## Ta2V2GeSi (space group P4mm, tetragonal)
PET-MAD-S 1.6 (machine-learned potential) results
V/N: 14.8 Å^3/atom

## BaSrCa2O8 (space group C2/m, monoclinic)
DFT-PBEsol results
mean electronic dielectric constant ε∞: 3.610
directionally averaged long-wavelength refractive index: 1.900